r2SCAN+rVV10 run on otherwise H-covered Si(001)-(2×1) with SB steps (rebonded), reaction Si2H6(g) → Si2H5* + H* (dissociative adsorption) at two neighbouring rebonded atoms at a step's foot (bare Si and bare Si), surface cell area 4.73 nm² finished: formed Si-Si bond length in the final state (FS) = 2.34 Å, interatomic distance of the newly created H-Si bond in the reaction product = 1.49 Å
HSE06 run on tetragonal zirconium orthosilicate (ZrSiO4) (I41/amd, #141), vacancy–vacancy defect pair (V_{O}–V_{Si}), lowest-energy configuration for each charge state (remark: the supercell may bias an open shell's anisotropy; not checked against measurements) finished: minimum principal component of the elastic dipole tensor, charge state -3, Fermi level at the valence band maximum (positive for expansion) = 10.7 eV, middle eigenvalue of the elastic dipole tensor, charge state -3, EF at the valence band maximum (positive for lattice expansion) = 11.1 eV, highest principal component of the elastic dipole tensor, P_max (charge state -3, Fermi level at the valence band maximum, positive for expansion of the host) = 21.2 eV
transition-state theory on r2SCAN+rVV10 run on bare Ru(0001), reaction NH3 → NH2* + H*, 1.01 nm² cell, gas at 10 Pa (remark: this method missed its lab check on sticking probabilities; assumes that the H is carried off) finished: log₁₀ of the net reaction rate per surface site (s⁻¹) at 150 °C, side reactions ignored = -0.5, log₁₀ of the net reaction rate per surface site (s⁻¹) at 250 °C, side reactions ignored = 1.8, log₁₀ of the net reaction rate per surface site (s⁻¹) at 350 °C, side reactions ignored = 2.3, log₁₀ of the net reaction rate per surface site (s⁻¹) at 450 °C, side reactions ignored = 2.2
r²SCAN run on wurtzite GaN with Be on 8.33% of the cation sites and Ti on 8.33% of the cation sites, stress-free, one quasi-random Ga40Be4Ti4N48 cell (remark: not checked against measurements) finished: unit-cell dimension a = 3.169 Å, c = 5.133 Å
r2SCAN+rVV10 run on clean W(110), reaction Ta(NtBu)(NMe2)3 → Ta(NtBu)(NMe2)2* + NMe2* (Ta(NtBu)(NMe2)3 = (tert-butylimido)tris(dimethylamido)tantalum) at a full inhibitor layer of aniline (bound by aniline → C6H6N* + ½ H2; 2.0 per nm²), 1.48 nm² surface unit cell finished: Bader charge on the reacting W atom in the transition state = 0.06 e, Bader charge on the reacting Ta atom in the transition state = 2.43 e, Bader charge on the reacting N atom in the transition state = -1.17 e
r²SCAN run on polar orthorhombic (Pca21) HfO2 with In on 18.8% of the cation sites and compensating vacancies on 4.69% of the O sites, mechanically free, single Hf26In6O61 SQS, monodomain, long axis as 1, polarization as 3, sign of P taken from the fluorite reference (remark: not checked against measurements; the polar phase is strongly distorted) finished: 31 component of the piezoelectric stress tensor e = -0.65 C m⁻², 32 component of the piezoelectric stress tensor e = -0.51 C m⁻², 15 component of the piezoelectric stress tensor e = 0.06 C m⁻², 24 component of the piezoelectric stress tensor e = 0.83 C m⁻²
rev-vdW-DF2 run on reaction Ni(tmeda)* → Ni(CH3N(CH3)CH2CHN(CH3)CH3)* + H* on Al/Ni-terminated NiAl(110), tmeda: tetramethylethylenediamine (remark: this method missed its lab check; the barrier may be too low, as DFT didn't follow the whole path) finished: forward activation barrier from the adsorbed reactant = 1.14 eV
LDA run on Hf0.5Zr0.5O2 (Pca2₁) doped with Ce at 6.25% of the cation sublattice, (111) thin film, in-plane biaxial strain 0%, one Hf15Zr15Ce2O64 quasirandom supercell, homogeneous ferroelectric switching along the Pbcm path in which O²⁻ penetrates the cation planes (remark: the same calculation in r2SCAN+rVV10 missed its lab check; real films switch at far lower fields) finished: intrinsic coercive field for forward switching, from the steepest slope of the energy path = 16.7 MV/cm, backward-switching intrinsic Ec, from the steepest gradient of the energy–polarization path = 17.0 MV/cm
r2SCAN + a Boltzmann size-effect model run on A15 Mo3Al, J ⟂ [10-1] within the (111) surface plane, single crystal, Fuchs-Sondheimer-type diffuse surfaces with p = 0 (remark: not checked against measurements; its bulk resistivity comes from a calculation that missed its lab check) finished: resistivity at 295 K for a film thickness of 5 nm = 33.3 μΩ cm, resistivity at 295 K for a film thickness of 10 nm = 27.0 μΩ cm, resistivity at 295 K for a film thickness of 20 nm = 24.0 μΩ cm
r2SCAN with semicore states run on amorphous 3:1:1 indium-gallium-zinc oxide, O atom (bonded to 4 In at 2.11 to 2.37 Å), quenched structure 3, no defects (remark: such values missed their lab check; a learned potential made the glass) finished: ¹⁷O C_Q = 1.13 MHz
PBEsol run on cubic Al1 Ir1 (Pm-3m, #221), disorder due to antisite defects, chemical long-range order 0.75 on a scale from 0 for random to 1 for ordered (remark: a cell changed shape, which a film might not allow) finished: typical dNN(Al–Al) = 2.71 Å, typical nearest-neighbor distance from Al to Ir = 2.52 Å, typical dNN(Ir–Ir) = 2.78 Å
rev-vdW-DF2 run on reaction Ru(EtCp)2* → Ru(cyclo[C(CHCH3)CHCHCHCH])(EtCp)* + H* on Ru/Si-terminated CsCl-type RuSi(110) finished: C-H bond length in the transition state (breaking bond) = 1.72 Å, absolute value of the transition-state imaginary frequency, frozen slab = 581 cm-1, net QTAIM charge on the adsorbate in the transition state = -0.09 e, zero-point energy contribution to the forward activation barrier = -0.15 eV
HSE06 on r2SCAN geometries run on amorphous In-Ga-Zn oxide (In:Ga:Zn = 3:1:2), In atom (bonded to 5 O; 3.70 Å from the defect) at an O vacancy (charge 0; the missing O was bonded to 2 In and 1 Ga; nearest metals In at 1.7 Å, In at 1.9 Å, Ga at 2.3 Å, In at 3.3 Å and In at 3.7 Å) (remark: such values missed their lab check, which had only other elements; a learned potential made the glass; it may ionize in a larger cell) finished: C_Q(¹¹⁵In) = -205 MHz
r²SCAN run on substitutional Ge_(1−x)As_x (Fd-3m, x = 3.12%, [As] = 1.4×10²¹ cm⁻³), non-SOC calculation, ordered array of neutral impurities, host at its undoped r2SCAN lattice constants, conduction band edge defined at L (remark: not checked against measurements) finished: doped-to-undoped band velocity ratio at the Fermi surface, corrected for supercell band folding = 0.99, unfolded-band spectral weight at kF = 86 %, contribution of arsenic orbitals to the band on the Fermi surface (FS) = 7.4 %, wavefunction weight of the undoped band on the replaced atom at kF = 3.1 %
r2SCAN+rVV10 run on single Rh atom on S-deficient freestanding monolayer 1T-ZrS2, one S atom removed from the top surface, deposited from above, final relaxed position, 47 atoms in the periodic sheet finished: E_HOMO − E_vac (atom side) = -5.64 eV, lowest unoccupied level relative to vacuum on the atom side = -5.21 eV
PBE0-D3(BJ)/SMD//B3LYP-D4 run on reaction between HCl and Ga(OH)2(OGa(OH)2(H2O))(H2O) in water yielding GaCl(OH)2(H2O) and Ga(OH)3(H2O), undissociated solutes at 1 mol L⁻¹ in pure water, no explicit solvent molecules (remark: checked against only a few measurements) finished: ΔG at 25 °C = -25.4 kJ/mol
RPBE//rev-vdW-DF2 run on surface reaction CCHCHCC(C)O_ads → CHCHCC(C)O_ads + C_ads over Ir(211) finished: forward activation barrier from the adsorbed reactant = 1.28 eV
ωB97M-V//r2SCAN+rVV10 run on amorphous SiO2 with 4.1 OH per nm², reaction [C4H7O2]* + Mo(CO)6 → [C4H7O2]Mo(CO)5* + CO at a full inhibitor layer of butanoic acid (bound by nPrCOOH + OH* → C4H7O2* + H2O; 3.4 per nm²), 1.45 nm² cell (remark: not checked against measurements; one patch of a glass that a learned potential made; the slab has a lower form) finished: energy of the adsorbed products relative to the separated reactants = 0.16 eV
B2GP-PLYP-D3(BJ)//ωB97X-D3(BJ) run on gas-phase dissociative ionization e⁻ + MoCp(CO)(NO) → MoCp(CO)⁺ + NO + 2 e⁻ (remark: not checked against measurements) finished: Eth (thermochemical, 0 K) = 10.38 eV
rev-vdW-DF2 run on one oxygen atom incorporated on the cobalt sublattice of CoSi2 at 0.7 Å below the silicon-terminated (111) face, O displaced from the lattice site after relaxation finished: Δz of O from the topmost clean-surface atoms (positive outward) = 0.88 Å, off-center displacement of O = 1.70 Å, d_min(O–Si) = 1.71 Å, Bader effective charge of O = -1.56 e, largest host-lattice atomic displacement u_max = 0.60 Å
ωB97M-V/SMD//B3LYP-D4 run on the aqueous oxidation of the Ge-Si bond of Ge(OSiH3)2(SiH3)-SiH3 (a cluster model of SiGe under its native oxide) by peracetic acid, 3 further explicit waters, etchant at 1 mol/L, multistep oxidation (remark: this method missed its lab check) finished: ΔGPC relative to isolated reactants (T = 25 °C) = -443.2 kJ/mol
PBEsol on r2SCAN geometries run on cubic boron nitride (BN) (F-43m, #216), intrinsic SF on (111), free-electron density of 10×10²⁰ /cm³ (remark: not checked against measurements) finished: planar fault energy = 238 mJ/m²
r2SCAN+rVV10 run on t-HfO2:Sc (P42/nmc) with 6.25% Sc on the cation sublattice and 1.56% charge-compensating V_O on the O sublattice, in-plane lattice fixed to the polar phase's (111) plane at +2% biaxial strain, most stable orientation of this phase, one Hf30Sc2O63 special quasirandom structure (remark: this method missed its lab check; the tetragonal cell is distorted, and is tetragonal only on average) finished: mean strain-clamped static permittivity, electronic plus ionic = 29.9, static ε^S33 in the film frame, fourfold axis at ~55° to the film normal = 24.6, lowest eigenvalue of the clamped static dielectric tensor = 18.5, middle eigenvalue of the static dielectric tensor at fixed strain = 28.7, largest principal static dielectric constant at fixed strain = 42.3
HSE06 ΔSCF on r2SCAN geometries run on amorphous indium-gallium oxide (1:1 In:Ga), Ga atom (neighbours O at 1.84, 1.85 and 1.85 Å; H at 1.61 Å; nearest metal Ga at 3.02 Å; 1.61 Å from the defect) at an O vacancy holding two H (charge 0; as two H on metals; the missing O was bonded to 2 In and 1 Ga; nearest metals Ga at 1.9 Å, In at 2.1 Å, In at 2.2 Å, Ga at 3.6 Å and In at 3.7 Å) (remark: not checked against measurements; a learned potential made the glass) finished: Ga 2p core-level shift (CLS) from the mean Ga binding energy in the pristine film = -0.02 eV